Relaxed structures from a DFT study of As on Al's site near the interface of Al2O3 on cation-terminated In0.5Ga0.5As(001)

They can include metastable forms and reference structures, such as a clean host or a free molecule. Learned potentials proposed many of the starting structures, and made any amorphous part.

A periodic cell (Al57As49Ga28H2In28O98, charge +1, net moment 1 μB), relaxed in r2SCAN:
262
Lattice="11.849 0 0 0 11.7451 0 0.4268 0.5867 31.418" pbc="T T T"
In 0.446 0.134 0.094
Ga 9.079 3.138 0.116
In 6.517 5.618 0.085
Ga 2.619 3.347 0.223
In 11.433 6.555 0.229
O 7.896 10.601 0.15
In 6.138 0.057 0.486
Ga 2.888 9.182 0.909
Ga 8.999 9.269 0.864
As 4.371 4.729 1.532
As 7.65 1.814 1.673
As 10.256 4.709 1.666
As 1.688 1.7 1.824
As 1.532 7.449 1.821
As 7.549 7.477 1.765
As 10.558 10.781 1.9
As 4.426 10.634 2.03
In 0.056 3.232 3.143
In 5.93 3.274 3.101
Ga 9.033 0.372 3.241
Ga 3.109 6.09 3.2
Ga 8.901 6.084 3.261
In 6.016 8.972 3.308
In 0.096 9.109 3.326
Ga 3.02 0.374 3.402
As 1.706 4.644 4.647
As 7.658 10.549 4.637
As 4.478 1.806 4.736
As 10.327 1.842 4.725
As 7.54 4.636 4.702
As 4.349 7.594 4.739
As 10.316 7.576 4.689
As 1.705 10.556 4.788
In 6.063 0.256 6.148
In 0.123 6.139 6.134
Ga 8.985 9.084 6.144
In 11.915 0.317 6.174
Ga 3.062 3.231 6.173
Ga 8.946 3.237 6.196
In 6 6.146 6.184
Ga 3.053 9.095 6.233
As 1.701 1.762 7.634
As 10.354 4.694 7.623
As 7.612 7.64 7.623
As 4.451 10.564 7.643
As 10.337 10.553 7.621
As 7.622 1.737 7.654
As 4.412 4.681 7.654
As 1.683 7.611 7.652
Ga 3.073 0.29 9.089
Ga 8.995 0.269 9.107
In 6.027 3.219 9.115
In 11.946 3.223 9.108
Ga 3.061 6.151 9.104
Ga 9.001 6.176 9.072
In 6.028 9.094 9.125
In 11.928 9.091 9.103
As 7.646 4.719 10.547
As 1.691 10.568 10.542
As 4.432 1.747 10.575
As 10.369 1.731 10.576
As 1.686 4.713 10.572
As 4.443 7.587 10.573
As 10.361 7.599 10.582
As 7.639 10.552 10.585
In 6.076 0.319 12.043
Ga 3.062 3.242 11.998
Ga 9.021 3.256 11.995
Ga 3.04 9.064 11.965
Ga 8.988 9.054 12.032
In 11.972 0.272 12.064
In 6.076 6.164 12.073
In 11.964 6.16 12.092
As 4.435 10.509 13.372
As 1.694 1.826 13.485
As 7.666 1.85 13.479
As 4.447 4.672 13.485
As 1.712 7.661 13.542
As 10.35 10.505 13.487
As 10.388 4.651 13.551
As 7.681 7.602 13.585
Ga 3.11 0.279 14.748
Ga 9.039 0.334 14.858
Ga 3.105 6.15 14.931
In 6.024 9.145 14.924
In 6.021 3.235 15.005
In 11.859 9.019 15.038
In 11.977 3.23 15.097
Ga 9.04 6.074 15.06
As 1.665 10.698 16.217
As 4.532 1.52 16.316
As 7.507 10.826 16.266
As 4.556 7.545 16.409
As 10.42 1.597 16.488
As 1.822 4.723 16.473
As 7.681 4.564 16.562
As 10.43 7.454 16.644
Ga 2.941 9.029 17.406
Ga 8.833 9.161 17.395
Ga 3.148 2.966 17.644
In 6.47 6.446 17.893
In 0.493 0.512 17.993
Ga 8.931 2.833 17.99
In 6.096 0.46 18.236
In 0.501 6.184 18.247
O 1.581 7.972 18.178
O 7.377 8.26 18.21
O 1.692 2.148 18.573
O 7.906 1.497 18.907
O 4.424 3.382 18.971
H 9.7 3.701 19.027
O 2.856 10.002 19.097
O 8.848 10.172 19.069
O 4.315 0.74 19.577
O 3.523 6.047 19.55
Al 1.423 8.963 19.603
Al 7.245 9.383 19.575
O 5.755 10.338 19.581
O 0.825 4.647 19.744
Al 4.735 4.873 19.851
O 6.217 5.879 19.944
O 11.58 9.337 19.867
O 11.728 11.771 19.93
Al 1.225 2.97 20.052
Al 10.277 10.649 20.077
Al 4.067 10.823 20.113
O 11.818 6.963 20.51
Al 4.425 2.258 20.561
Al 8.08 1.448 20.716
O 11.543 2.503 20.798
O 6.334 2.149 20.883
Al 3.219 6.834 21.02
O 2.321 8.308 20.989
O 7.315 8.315 20.959
O 9.66 0.494 21.112
O 2.662 2.939 21.094
Al 0.563 5.523 21.223
O 4.848 3.994 21.415
Al 11.074 8.356 21.351
O 9.698 9.623 21.444
O 8.622 3.069 21.495
Al 11.485 0.838 21.609
Al 6.369 6.85 21.553
O 3.229 10.623 21.806
Al 10.356 3.257 21.901
Al 6.761 3.615 21.915
O 7.416 11.862 21.87
O 2.212 5.678 22.01
O 4.639 6.95 22.065
O 4.365 1.186 22.154
O 11.045 4.884 22.196
Al 8.51 8.602 22.335
O 1.29 0.909 22.372
Al 3.14 4.074 22.437
O 7.014 5.332 22.449
O 9.883 7.406 22.476
Al 2.206 9.254 22.496
Al 6.048 1.02 22.557
O 0.389 9.003 22.579
Al 9.044 11.422 22.748
Al 2.926 12.131 22.785
O 10.905 11.414 23.091
O 11.046 2.286 23.225
O 7.225 7.61 23.177
O 6.576 2.604 23.344
Al 10.36 6.003 23.385
O 1.637 3.726 23.585
O 8.513 9.882 23.641
O 4.187 4.763 23.716
O 2.963 8.152 23.695
Al 1.076 2.033 23.78
Al 3.831 6.572 23.807
O 8.87 1.073 23.924
Al 11.823 10.168 23.858
As 7.398 6.053 24.125
O 1.793 10.34 24.119
O 9.047 5.107 24.206
O 2.826 1.299 24.335
O 6.207 12.105 24.342
O 11.78 6.365 24.412
Al 7.368 1.675 24.574
Al 1.216 5.063 24.695
Al 10.345 1.574 24.85
O 5.214 6.774 24.886
Al 2.516 9.065 25.143
O 12.118 1.404 25.221
O 6.828 4.625 25.227
Al 8.095 9.095 25.157
O 10.968 9.368 25.235
Al 5.016 4.692 25.281
O 2.619 5.929 25.258
O 8.7 7.416 25.41
O 6.333 9.5 25.417
O 10.246 3.276 25.746
Al 8.582 4.015 25.747
Al 11.667 7.744 25.663
Al 3.682 1.48 25.88
Al 6.029 11.212 25.856
O 7.84 2.42 26.046
O 4.609 3.045 25.977
Al 5.377 8.129 26.019
O 1.35 8.355 26.231
O 0.994 4.301 26.281
O 3.766 8.809 26.332
O 9.764 12.166 26.26
O 4.538 11.801 26.515
O 8.607 9.685 26.744
Al 0.739 0.983 26.833
Al 10.298 10.452 26.752
O 10.962 6.721 26.921
Al 2.581 5.102 27.034
O 4.505 5.353 26.962
Al 9.163 6.689 26.966
O 2.377 1.473 27.115
Al 11.416 3.582 27.058
O 12.104 11.098 27.053
O 8.708 5.01 27.227
O 6.504 7.441 27.205
O 6.926 11.995 27.207
Al 8.457 1.211 27.367
Al 2.592 8.092 27.671
Al 4.825 3.648 27.757
O 11.542 2.008 27.851
O 1.799 6.459 27.932
Al 7.573 8.815 28.097
O 3.058 3.794 28.202
Al 5.548 6.294 28.233
Al 11.959 6.215 28.337
O 10.803 9.441 28.254
Al 5.401 12.081 28.386
O 4.884 2.069 28.466
O 8.776 2.638 28.495
O 6.252 4.583 28.498
O 4.096 7.505 28.508
O 8.811 7.457 28.45
O 5.991 9.682 28.459
O 11.675 4.491 28.606
Al 8.003 4.193 28.734
O 1.937 9.505 28.743
Al 12.197 10.397 28.662
Al 3.048 1.935 28.762
O 9.236 12.021 28.82
O 3.685 11.884 29.144
Al 10.561 1.386 29.24
Al 9.951 8.441 29.474
Al 5.151 8.541 29.491
O 11.332 7.125 29.638
O 8.396 9.483 29.55
O 11.75 11.767 29.727
O 6.144 7.095 29.818
Al 3.003 10.472 29.81
Al 8.078 11.152 29.823
O 6.517 12.011 29.844
O 1.679 2.143 29.902
Al 0.6 3.559 29.984
O 8.318 4.736 30.433
O 10.868 2.688 30.538
H 4.074 3.316 30.639
O 4.158 9.389 30.628
O 1.445 4.688 31.019
O 10.464 8.798 31.171
O 2.12 10.797 31.286

A periodic cell (Al57As49Ga28H2In28O98, charge +1, net moment 1 μB), relaxed in r2SCAN:
262
Lattice="11.849 0 0 0 11.7451 0 0.4268 0.5867 31.418" pbc="T T T"
In 0.457 0.118 0.092
In 6.552 5.632 0.054
Ga 9.136 3.139 0.155
O 7.864 10.623 0.158
Ga 2.689 3.255 0.266
In 11.415 6.677 0.33
In 6.123 0.111 0.452
Ga 2.926 9.216 0.886
Ga 8.972 9.321 0.881
As 4.396 4.739 1.517
As 7.662 1.824 1.686
As 10.29 4.737 1.693
As 1.572 7.498 1.846
As 7.558 7.482 1.765
As 1.687 1.658 1.871
As 10.555 10.804 1.923
As 4.445 10.669 2.03
In 0.076 3.24 3.137
In 5.938 3.286 3.086
Ga 3.127 6.092 3.184
Ga 9.027 0.389 3.252
Ga 8.905 6.09 3.264
In 6.02 8.984 3.28
In 0.101 9.133 3.333
Ga 3.024 0.361 3.429
As 1.715 4.656 4.638
As 7.649 10.555 4.633
As 4.481 1.823 4.731
As 10.324 1.869 4.723
As 7.537 4.645 4.699
As 4.35 7.614 4.722
As 10.314 7.594 4.685
As 1.704 10.557 4.812
In 6.054 0.263 6.136
In 0.117 6.144 6.115
Ga 8.975 9.094 6.138
In 11.902 0.334 6.159
Ga 3.059 3.24 6.165
Ga 8.937 3.251 6.193
In 5.992 6.161 6.16
Ga 3.048 9.089 6.236
As 7.607 1.746 7.638
As 1.686 1.774 7.617
As 4.401 4.703 7.63
As 10.341 4.712 7.609
As 1.667 7.613 7.639
As 7.596 7.646 7.605
As 4.435 10.577 7.631
As 10.32 10.572 7.602
Ga 3.046 0.297 9.079
Ga 8.978 0.281 9.095
In 6.007 3.233 9.09
In 11.924 3.228 9.091
Ga 3.043 6.154 9.091
Ga 8.98 6.184 9.064
In 6.007 9.096 9.108
In 11.903 9.1 9.079
As 4.398 1.776 10.537
As 1.66 4.722 10.539
As 7.62 4.721 10.524
As 4.412 7.596 10.547
As 1.651 10.58 10.518
As 7.614 10.561 10.549
As 10.342 1.747 10.556
As 10.33 7.619 10.552
Ga 2.989 9.058 11.941
In 6.047 0.339 11.992
Ga 3.025 3.256 11.981
Ga 8.987 3.258 11.993
In 6.051 6.172 12.05
Ga 8.957 9.072 12.018
In 11.931 0.279 12.058
In 11.932 6.167 12.056
As 4.377 10.547 13.285
As 4.42 4.677 13.447
As 7.626 1.834 13.453
As 1.642 1.857 13.457
As 10.345 4.683 13.508
As 7.647 7.618 13.539
As 1.639 7.68 13.507
As 10.314 10.513 13.471
Ga 3.059 0.287 14.703
In 5.989 9.209 14.821
Ga 8.977 0.309 14.866
Ga 3.047 6.158 14.863
In 5.972 3.213 14.983
In 11.881 3.233 15.074
Ga 9.061 6.144 15.055
In 11.761 8.985 15.064
As 1.581 10.728 16.145
As 4.52 1.442 16.27
As 4.462 7.646 16.261
As 7.466 10.775 16.278
As 1.799 4.684 16.393
As 10.354 1.595 16.471
As 7.678 4.553 16.452
As 10.428 7.426 16.701
Ga 2.917 9.146 17.368
Ga 8.786 9.095 17.444
Ga 3.052 2.844 17.54
In 6.41 6.501 17.559
In 0.408 0.472 17.983
Ga 8.878 2.834 17.987
O 1.555 8.089 18.12
In 6.1 0.387 18.262
O 7.372 8.169 18.309
O 1.623 2.095 18.539
In 1.025 6.102 18.451
O 4.274 3.348 18.845
O 7.902 1.44 18.876
H 9.621 3.721 19.01
O 2.853 10.107 19.058
O 8.789 10.128 19.085
O 3.098 6.022 19.418
O 5.755 6.025 19.45
O 4.407 0.747 19.605
Al 4.426 4.885 19.633
Al 1.397 9.071 19.567
O 5.773 10.267 19.642
Al 7.255 9.279 19.706
O 0.706 4.521 19.82
O 11.532 9.261 19.826
O 11.757 11.66 19.922
Al 1.196 2.868 20.071
Al 10.238 10.539 20.107
Al 4.099 10.829 20.139
O 11.916 6.915 20.505
Al 4.421 2.336 20.553
Al 8.132 1.349 20.676
O 6.364 2.263 20.845
O 11.538 2.367 20.823
Al 3.081 6.848 20.938
O 2.347 8.402 20.917
Al 6.337 6.614 21.021
O 2.599 2.859 21.115
O 7.258 8.175 21.131
O 9.653 12.086 21.075
O 4.616 4.138 21.227
Al 0.492 5.455 21.29
Al 11.08 8.267 21.345
O 8.786 2.897 21.423
O 9.646 9.432 21.388
O 7.37 5.309 21.453
Al 11.518 0.711 21.603
Al 7.142 3.637 21.728
O 4.687 6.973 21.761
O 3.282 10.669 21.812
Al 10.442 3.196 21.946
O 7.403 11.938 21.903
O 2.167 5.683 21.952
O 4.401 1.307 22.161
O 10.997 4.846 22.267
O 1.301 0.856 22.415
Al 3.116 4.131 22.392
O 9.961 7.332 22.528
Al 8.542 8.469 22.462
O 0.402 9.015 22.521
Al 2.217 9.29 22.473
Al 6.087 1.208 22.552
Al 2.984 0.45 22.781
Al 9.03 11.444 22.812
O 10.911 11.376 23.029
O 11.098 2.301 23.303
O 6.751 2.81 23.27
Al 10.319 5.956 23.538
Al 4.157 6.737 23.472
O 1.686 3.733 23.634
O 4.206 4.948 23.602
O 2.991 8.076 23.588
O 8.566 9.885 23.64
Al 1.098 2.029 23.809
Al 11.856 10.166 23.838
O 7.618 7.618 23.902
O 8.913 1.122 23.96
As 7.105 5.856 23.963
O 1.826 10.254 24.095
O 8.886 5.1 24.217
O 6.221 0.563 24.328
O 2.854 1.304 24.351
O 11.812 6.245 24.508
Al 7.426 1.829 24.556
Al 10.374 1.667 24.925
Al 1.272 4.996 24.859
O 5.134 6.913 24.899
Al 2.46 8.915 25.095
Al 8.211 8.918 25.124
O 12.145 1.432 25.269
O 11.07 9.509 25.27
Al 4.62 4.973 25.375
O 6.376 9.585 25.405
O 6.778 4.989 25.488
O 2.783 5.599 25.525
O 9.515 7.501 25.551
Al 11.448 7.706 25.725
O 10.223 3.347 25.809
Al 8.529 4.154 25.799
Al 6.108 11.299 25.794
Al 3.713 1.555 25.894
O 4.522 3.197 25.987
Al 5.383 8.267 26.039
O 7.811 2.542 26.071
O 1.312 8.186 26.188
O 3.719 8.852 26.293
O 9.782 12.235 26.293
O 0.975 4.248 26.449
O 4.618 11.883 26.5
O 8.638 9.672 26.704
Al 10.331 10.491 26.721
Al 0.768 1.056 26.888
O 2.421 1.512 27.149
O 11.162 6.584 27.123
Al 9.402 6.665 27.102
O 12.121 11.174 27.107
Al 11.34 3.653 27.184
O 4.537 5.421 27.163
O 6.587 7.526 27.154
O 6.988 12.04 27.188
Al 2.567 5.036 27.253
O 8.817 5.03 27.331
Al 8.486 1.266 27.373
Al 2.606 8.092 27.656
Al 4.906 3.698 27.784
O 11.55 2.051 27.924
O 1.907 6.457 28.132
Al 7.649 8.861 28.06
Al 5.652 6.361 28.227
O 10.831 9.446 28.246
Al 5.451 12.095 28.329
O 4.961 2.087 28.435
O 3.136 3.774 28.37
O 8.855 2.659 28.547
Al 12.083 6.199 28.542
O 8.864 7.477 28.502
O 4.186 7.638 28.458
O 6.072 9.763 28.461
O 6.344 4.62 28.562
O 1.949 9.522 28.734
Al 12.208 10.418 28.671
Al 3.124 1.931 28.79
Al 8.07 4.213 28.788
O 11.714 4.487 28.784
O 9.234 12.039 28.835
O 3.746 11.893 29.138
Al 10.55 1.395 29.271
Al 9.988 8.486 29.502
Al 5.218 8.621 29.475
O 8.435 9.51 29.559
O 6.199 7.161 29.815
O 11.381 7.178 29.754
Al 3.033 10.485 29.779
Al 8.072 11.169 29.814
O 11.726 11.757 29.773
O 6.532 12.058 29.835
O 1.736 2.085 29.952
Al 0.656 3.499 30.064
O 8.378 4.75 30.493
O 10.905 2.645 30.63
O 4.205 9.429 30.63
H 4.184 3.141 30.78
O 1.523 4.597 31.112
O 10.47 8.872 31.214
O 2.149 10.803 31.268

A periodic cell (Al57As49Ga28H2In28O98), relaxed in r2SCAN:
262
Lattice="11.849 0 0 0 11.7451 0 0.4268 0.5867 31.418" pbc="T T T"
In 0.524 0.053 0.054
Ga 9.265 3.089 0.274
Ga 2.768 3.211 0.327
In 6.251 0.081 0.353
In 11.464 6.626 0.4
Ga 3.052 9.137 0.74
Ga 9.024 9.249 0.688
As 4.478 4.706 1.477
As 7.636 7.383 1.627
As 7.739 1.746 1.701
As 10.389 4.683 1.782
As 1.671 7.485 1.799
As 10.551 10.744 1.839
As 1.747 1.569 1.864
As 4.545 10.608 1.919
In 5.997 3.233 3.064
In 0.174 3.156 3.176
Ga 8.925 6.042 3.242
Ga 3.197 6.066 3.158
In 6.114 8.916 3.17
Ga 9.087 0.308 3.26
In 0.134 9.105 3.267
Ga 3.102 0.251 3.376
As 1.791 4.629 4.634
As 10.354 7.558 4.649
As 7.687 10.486 4.617
As 4.521 1.76 4.694
As 10.375 1.803 4.73
As 7.569 4.602 4.696
As 4.436 7.59 4.679
As 1.739 10.503 4.78
In 6.095 0.215 6.114
Ga 3.118 3.194 6.15
In 0.152 6.11 6.092
Ga 9.022 9.049 6.125
In 0.11 0.279 6.167
Ga 8.98 3.205 6.181
In 6.029 6.125 6.157
Ga 3.094 9.043 6.197
As 1.727 1.749 7.621
As 7.637 1.709 7.635
As 4.441 4.666 7.64
As 10.375 4.679 7.605
As 1.706 7.581 7.626
As 7.634 7.615 7.61
As 4.462 10.542 7.62
As 10.358 10.53 7.612
Ga 3.082 0.27 9.076
Ga 9.006 0.251 9.091
In 6.043 3.197 9.097
In 11.954 3.202 9.091
Ga 3.068 6.126 9.087
Ga 9.012 6.153 9.063
In 6.034 9.071 9.101
In 11.946 9.064 9.082
As 7.643 4.703 10.545
As 1.68 10.563 10.536
As 4.425 1.748 10.56
As 10.361 1.725 10.569
As 1.677 4.709 10.558
As 4.431 7.582 10.562
As 10.358 7.595 10.571
As 7.628 10.544 10.566
In 6.062 0.315 12.021
Ga 3.04 3.239 11.986
Ga 9.005 3.24 12.005
Ga 3.018 9.057 11.962
Ga 8.973 9.055 12.016
In 11.95 0.264 12.067
In 6.055 6.153 12.061
In 11.951 6.154 12.083
As 4.393 10.536 13.356
As 1.655 1.846 13.479
As 7.634 1.831 13.489
As 4.409 4.679 13.478
As 10.366 4.658 13.547
As 1.665 7.675 13.548
As 10.31 10.509 13.492
As 7.65 7.614 13.564
Ga 3.064 0.302 14.747
Ga 8.992 0.318 14.895
Ga 3.042 6.145 14.926
In 5.99 9.176 14.886
In 5.962 3.219 14.993
Ga 9.007 6.091 15.042
In 11.94 3.246 15.116
In 11.8 9.027 15.062
As 1.574 10.76 16.21
As 4.473 1.522 16.335
As 7.451 10.804 16.318
As 4.476 7.617 16.36
As 10.355 1.62 16.507
As 7.63 4.582 16.504
As 1.749 4.771 16.503
As 10.343 7.484 16.67
Ga 2.87 9.103 17.39
Ga 8.738 9.16 17.53
Ga 3.047 2.967 17.634
In 6.403 6.505 17.739
Ga 8.858 2.877 17.994
In 0.398 0.537 18.059
O 1.487 8.061 18.138
In 6.061 0.461 18.271
In 0.403 6.257 18.297
O 7.362 8.205 18.43
O 1.598 2.185 18.593
O 7.826 1.556 18.93
O 4.326 3.386 18.951
H 9.618 3.769 19.008
O 2.783 10.107 19.06
O 8.731 10.217 19.162
O 3.45 6.127 19.415
Al 1.302 9.085 19.542
O 4.339 0.777 19.608
O 6.124 5.836 19.731
O 5.703 10.293 19.675
O 0.666 4.704 19.75
Al 4.597 4.9 19.764
Al 7.208 9.369 19.779
O 11.445 9.39 19.815
O 11.647 11.819 20.003
Al 1.121 3.042 20.065
Al 4.026 10.858 20.121
Al 10.177 10.705 20.163
O 11.698 7.008 20.442
Al 4.338 2.339 20.584
Al 8.014 1.534 20.741
O 11.432 2.584 20.796
O 6.267 2.327 20.915
Al 3.081 6.908 20.874
O 2.222 8.402 20.893
O 9.555 0.527 21.145
O 2.578 3.038 21.073
Al 6.302 6.763 21.238
O 7.249 8.275 21.227
Al 0.399 5.59 21.257
Al 10.975 8.377 21.335
O 4.717 4.169 21.401
O 8.589 3.149 21.48
O 9.593 9.614 21.487
Al 11.389 0.948 21.677
O 2.105 5.761 21.842
O 4.642 7.15 21.811
O 3.19 10.698 21.765
Al 6.819 3.782 21.883
O 7.295 12.01 21.897
Al 10.305 3.378 21.965
O 4.289 1.307 22.164
O 10.954 4.982 22.315
O 7.068 5.542 22.252
O 1.239 0.969 22.363
Al 3.044 4.259 22.393
Al 2.102 9.359 22.397
O 9.908 7.417 22.527
Al 8.531 8.558 22.538
O 12.152 9.12 22.48
Al 5.975 1.25 22.59
Al 2.869 0.433 22.796
Al 8.888 11.513 22.81
O 11.032 2.292 23.185
O 10.764 11.495 23.151
O 6.553 2.874 23.372
Al 4.094 6.973 23.515
O 1.688 3.772 23.626
O 2.872 8.232 23.557
O 3.972 5.197 23.659
Al 10.319 6.128 23.703
O 8.344 9.959 23.676
Al 1.075 2.079 23.798
Al 11.755 10.241 23.816
O 8.772 1.21 23.932
O 7.602 7.594 23.976
O 1.727 10.442 23.977
O 8.867 4.944 24.143
O 6.135 0.622 24.325
O 2.791 1.36 24.334
As 7.253 5.839 24.257
O 12.039 6.296 24.392
Al 7.326 1.915 24.613
Al 10.349 1.52 24.792
Al 1.299 5 24.87
O 4.883 7.09 25.039
Al 2.386 9.159 25.018
Al 7.766 9.076 25.133
O 12.121 1.337 25.188
O 11.094 9.452 25.239
O 9.871 7.059 25.265
Al 4.341 5.145 25.436
O 6.121 9.695 25.445
O 10.285 3.151 25.666
Al 11.58 7.652 25.663
O 2.678 5.556 25.85
Al 5.911 11.398 25.762
Al 3.615 1.707 25.863
O 4.464 3.304 25.912
Al 8.794 4.047 25.901
O 7.772 2.618 26.13
O 1.375 8.231 26.105
O 3.59 9.343 26.18
O 9.73 12.108 26.168
O 0.812 4.154 26.341
O 7.899 5.61 26.322
Al 5.103 8.375 26.297
O 4.536 12.096 26.519
O 8.695 9.502 26.591
Al 10.344 10.398 26.683
Al 0.702 1.079 26.858
Al 9.53 6.395 26.911
O 5.136 5.441 26.99
O 6.702 7.747 26.951
O 2.339 1.647 27.141
O 11.295 6.65 27.146
O 12.064 11.186 27.123
O 6.915 12.025 27.112
Al 11.213 3.631 27.203
Al 8.499 1.053 27.346
Al 2.13 4.921 27.457
Al 2.536 8.239 27.546
O 9.646 4.58 27.596
Al 5.015 3.804 27.702
Al 6.612 6.086 27.706
O 11.453 2.016 27.912
O 4.273 8.009 27.975
Al 7.845 8.692 28.007
O 1.929 6.6 28.219
O 10.918 9.289 28.198
Al 5.447 0.544 28.3
O 3.245 3.911 28.33
O 8.924 7.233 28.303
O 4.966 2.225 28.43
O 6.77 4.402 28.447
Al 12.116 6.253 28.607
O 8.914 2.308 28.666
O 12.221 4.476 28.693
O 1.922 9.577 28.696
O 6.453 9.728 28.691
Al 12.164 10.41 28.685
O 9.204 11.702 28.684
Al 3.147 2.019 28.758
Al 8.399 3.955 28.885
O 3.796 11.933 29.075
Al 10.432 1.278 29.236
Al 5.34 8.463 29.274
O 6.301 6.952 29.462
Al 10.101 8.289 29.454
O 8.622 9.232 29.558
Al 7.856 10.836 29.609
Al 3.126 10.467 29.662
O 6.561 12.123 29.732
O 11.671 11.735 29.791
O 1.784 2.067 29.921
O 11.204 6.875 29.882
Al 0.727 3.468 30.127
O 4.26 9.28 30.433
O 8.533 4.628 30.537
O 10.938 2.674 30.581
H 4.197 3.092 30.768
O 10.698 8.877 31.125
O 1.574 4.531 31.225
O 2.279 10.785 31.177
In 7.003 6.135 31.263
O 8.183 10.979 31.385
